Computed values

crystal  space group  case  method  remark  result
clean wurtzite ZnO(10-10)  -  ordered monolayer of the carboxylic acid C8H8O2 (R-COOH → RCOO* + H*, R = benzyl, H* on a surface anion), 2.98 molecules per nm², 1 per cell  r2SCAN+rVV10 on rev-vdW-DF2 geometries  this kind of calculation missed its lab check; such changes were mostly too negative  change in work function on coating (the step in the vacuum level, with no band bending) -0.78 eV
bare Pt(111) surface  -  ordered monolayer of the amine C8H19N (R-NH2 → RNH2*, R = octyl), 4.28 molecules per nm², 2 per cell  r2SCAN+rVV10 on rev-vdW-DF2 geometries  not checked against measurements  reaction energy per molecule (from the uncoated surface and the gas, negative if favourable) -1.78 eV; work function of the uncoated surface 5.84 eV
baddeleyite-type hafnium oxide  -  complex formed by a magnesium atom occupying a hafnium lattice site and an indium atom occupying a hafnium lattice site (Mg_Hf–In_Hf), charge -1, atom: Mg with 7 O at 2.03 to 2.31 Å, part of the defect  r²SCAN  -  Bader charge of Mg (ground state) 1.71 e
zincblende gallium phosphide  -  osmium atom occupying a gallium lattice site (Os_Ga), charge +1  r²SCAN  -  Bader charge of P (mean over 4 atoms 2.3 Å from the defect's centre) -0.54 e; Bader charge of Ga (mean over 11 atoms 3.9 Å from the defect's centre) 0.78 e
ZrSi2  Cmcm  Sn on Zr's site  PBEsol on r2SCAN geometries  not checked against measurements  solution energy (against bulk Sn and bulk Zr) 5.11 eV
Au atom occupying an W site in amorphous WSi2  -  mean over sites  PBEsol on r2SCAN geometries  not checked against measurements; a learned potential made the glass; sites were chosen for an easy hop of the host's atom  barrier to hop into a neighbouring W vacancy 0.80 eV
the reaction NbBr5* → NbBr4* + Br* on Si-terminated NbSi2(10-12) precovered with 13.7 Si per nm²  -  1.53 nm² cell  optB88-vdW//rev-vdW-DF2  the same calculation in rev-vdW-DF2 missed its lab check on clean surfaces' barriers; the layer has a lower arrangement that the search missed; the barrier may be too high, as the path starts above the reactants' lowest state; the surface itself rearranges; the clean surface was searched harder than the layer  energy of the transition state less that on the clean surface, both relative to the gas 1.11 eV
amorphous In-Zn-O with In:Zn = 1:2  -  Zn atom (bonded to 4 O; 3.19 Å from the defect) at an O vacancy (charge 0; the missing O was bonded to 2 In and 2 Zn; nearest metals Zn at 1.5 Å, Zn at 1.6 Å, In at 2.3 Å, In at 2.6 Å and Zn at 2.9 Å)  HSE06 on r2SCAN geometries  such values missed their lab check; a learned potential made the glass  quadrupole coupling C_Q of ⁶⁷Zn 27.6 MHz
α-cristobalite SiO2(101) with 4.9 single silanols per nm²  -  band of the skeletal bend at C bonded to O and Ru (mixed with the skeletal bend at Ru bonded to seven C and O; antisymmetric Ru-C stretch of C bonded to O and Ru; the 2nd highest in wavenumber of 3 such; one mode per cell) at the reacting site before the step O-Ru(C5H5)(CO)2* + H2O → O-Ru(OH)(CO)2* + CpH (earlier: RuCpEt(CO)2 binds at O-H and loses Et as C2H6), 1.6 nm² cell  PBEsol  such values missed their lab check in r2SCAN+rVV10  harmonic wavenumber 532 cm-1
amorphous Ga-Zn-O with Ga:Zn = 1:2  -  Zn atom (bonded to 4 O at 1.88 to 1.97 Å), defect-free, quenched sample 6  r²SCAN  such values missed their lab check; a learned potential made the glass  quadrupole coupling C_Q of ⁶⁷Zn 15.9 MHz; field-gradient asymmetry η 0.57
amorphous SiO2 with one OH group to six Si (modelled as Si36O75H6)  -  one Cl2 molecule, at one cell's bottleneck, in a ring of 10 Si and 10 O atoms, centred 1.65 Å from the nearest atom of the undisturbed glass, closest contact Cl to H 2.58 Å  transition-state theory on r2SCAN+rVV10  not checked against measurements; the glass is a bond-switching model; uncertain by an order of magnitude or more; a real film may be far more permeable  log10 of the permeability in mol/(m s Pa) (that cell's, dilute gas, 200 °C) -28.7; log10 of the permeability in mol/(m s Pa) (that cell's, dilute gas, 400 °C) -24.7
pyridine adsorbed on Ge(110), with one H on each top Ge atom  -  coverage 0.74 per nm², intact  HSE06-D3//r2SCAN+rVV10  not checked against measurements  adsorption energy (negative if bound) -0.44 eV
Y on Al's site in a stack of amorphous Al2O3 between Ru(0001) electrodes  -  2.4 Å from the electrode's outer plane at interface 1, at a site bonded to 3 O + 2 Ru, 10.5×10¹³ per cm²  PBEsol  one site in one model  number of Bader electrons that the electrode gains from the defect 0.07; Bader charge of the Y atom 1.93 e
magnesium cluster of 5 atoms on Ru(0001) precovered with a complete H layer in fcc threefold hollows  -  lowest form found, unreacted with the surface  PBEsol  the same calculation in r2SCAN+rVV10 missed its lab check  binding energy per atom against isolated adatoms (positive if bound) 0.19 eV; energy to detach one atom as an isolated adatom 0.27 eV; energy per atom relative to the bulk metal -0.01 eV; binding energy per atom against free atoms (positive if bound) 1.72 eV; energy to split into adsorbed clusters of 3 and 2 atoms 0.13 eV
non-crystalline Si2N2O with 1.7 NH2, 3.4 OH and 3.4 NH terminations per nm²  -  surface Si atom (bonded to O and 2 N, and to C of the adsorbate; 2.0 Å below the adsorbate-free surface's top heavy atom) beside reacted CF2 (inserted into a surface Si-N bond), coverage 0.85 per nm²  PBEsol ΔSCF on r2SCAN+rVV10 geometries  its lab check passed, but had no case like this; one small patch, and a learned potential made the glass; the surface is metastable, as it has a lower form; other products may be lower  core-level Si 2p3/2 binding energy (from the vacuum level of the adsorbate-free surface, calibrated to one measured line) 106.47 eV; core-level Si 2p3/2 binding-energy shift (relative to the substrate's own line) 0.01 eV
Al2SbAs  P-4m2  lead atom occupying an aluminum lattice site (Pb_Al), an ordered alloy  DD-RSH-CAM  this method missed its lab check on levels  zero phonon line (hole capture at charge 0) 1.11 eV; relaxation energy (hole capture at charge 0) 0.24 eV; mean phonon energy (hole capture at charge 0) 23 meV; lower bound on the Huang Rhys factor (hole capture at charge 0) 10.4; classical barrier to nonradiative capture (hole capture at charge 0) 0.79 eV; emission peak if radiative (hole capture at charge 0) 0.87 eV